Computed values

In$_3$GaN$_2$As$_2$ (Cm), neutral In-on-Ga antisite defect, 48-atom supercell, referenced to the pure elements
functional: DFT-HSE06
remark: doubtful: it includes the strain energy of another functional's geometry
ΔE$_f$: 0.61 eV

intermetallic CaNiCu$_4$ (P$\bar{6}$m2), neutral Ni interstitial, 36-site supercell
functional: DFT-HSE06
average DOS within approximately ±0.4 eV of the Fermi level: 0.253 states/eV per atom

HfS3 (P21/m), Sb substituting for S (site 3 of 3), 1 in 24
functional: DD-RSH-CAM
theoretical largest E$_g$ near the Fermi energy: 0.853 eV
theoretical E$_{gap}$ (HOMO-LUMO): 0.853 eV
M$_{tot}$ per cell: 1 Bohr magnetons
maximum local spin moment: 0.324 Bohr magnetons
measured: undoped HfS3 (ZrSe3 type, P21/m): optical gap 1.95 eV (diffuse reflectance spectroscopy)

Ga3P2As (P3m1), Sn substituting for Ga (site 2 of 6), 1 in 24
functional: DFT-PBEsol
remark: doubtful: the moment doesn't fit the electron count, so bands are partly filled on this k-mesh
M$_{tot}$ per cell: 0.550 Bohr magnetons
maximum local spin moment: 0.042 Bohr magnetons

InSbSe$_3$, Pb atom occupying an In lattice site in a sheet, 1 in every 4 substituted
functional: TPSS
remark: doubtful
work function φ: 5.33 eV

intermetallic AgCu$_3$ (R$\bar{3}$m), Li atom occupying an Ag lattice site, dopant: Li, 12.5%
functional: DFT-r2SCAN
average DOS within approximately ±0.4 eV of the Fermi level: 0.263 states/eV per atom

Ni4ZnO5 (Immm), (001) surface, 14.6 Å film
functional: HSEsol
remark: not the ground state
magnetic moment: 0.80 μB per atom

potassium silver hydride K$_3$AgH$_4$ (Imm2)
functional: EV93
remark: doubtful
m$_h$* (harmonic average over directions): 1.763 mₑ

zirconium vanadium selenide ZrVSe$_4$ (P2$_1$), neutral Zr interstitial, 24-site supercell
functional: DFT-PBEsol
maximum atomic displacement in the host lattice: 0.517 Å

titanium chromium germanide Ti$_4$CrGe$_3$ (I4/mcm)
functional: DFT-PBEsol
elastic stiffness coefficient c$_{33}$: 313.1 GPa
elastic stiffness coefficient c$_{44}$: 67.01 GPa
Poisson's ratio (Voigt–Reuss–Hill average): 0.284
longitudinal wave velocity of the polycrystalline aggregate: 6.414 km/s
S-wave velocity of the polycrystalline material: 3.523 km/s
θ$_D$ from elastic constants: 477.3 K

Pu$_2$O$_2$S (P$\bar{3}$m1), (11$\bar{2}$0) face, 7.6-Å-thick slab
functional: PBEsol+SOC
magnetic moment: 1.84 μB per atom

scandium bismuth oxide ScBi$_3$O$_6$ (P2$_1$/c), neutral vacancy on the O sublattice (site 1 of 3), 40-site supercell
functional: DD-r²SCANH
theoretical largest E$_g$ near the Fermi energy: 2.623 eV
theoretical E$_{gap}$ (HOMO-LUMO): 2.623 eV